Calculated properties

| formula | space group | method | average QTAIM atomic volume of Tl [Å3] | average QTAIM atomic volume of Ta [Å3] | average QTAIM atomic volume of Se [Å3] |
|---|---|---|---|---|---|
| Tl5TaSe6 | C2/m | r2SCAN+rVV10 | 27.8 | 13.9 | 29.5 |